Compound; Symmetry; Method; μ_0M_s [T]; Fermi-level spin polarization [%]
trigonal MnRhAsO₆; P3̄1c; r2SCAN+U; 0.38; 100